Computed values

## 4-atom Cu cluster on TiN(111), with a full layer of O in the places of the next N, and H on one O in three, energetically best arrangement flat on the substrate
r2SCAN+rVV10 results
remark: an idealized termination; the flat form isn't level
shortest Cu-Cu distance within the cluster: 2.36 Å
shortest distance to a surface H atom: 1.90 Å
net Bader charge on the cluster: 0.57 e
net Hirshfeld spin moment on the cluster: 0.0 μB
adhesion energy against the free cluster frozen in this shape (positive if bound): 2.72 eV

## amorphous TiO2 with 4.1 OH per nm², (dimethylamino)trimethylsilane adsorbed, 1.46 nm² cell
ωB97M-V//r2SCAN+rVV10 results
remark: not checked against measurements; one patch of a glass that a learned potential made
molecular adsorption energy (negative if bound): -1.29 eV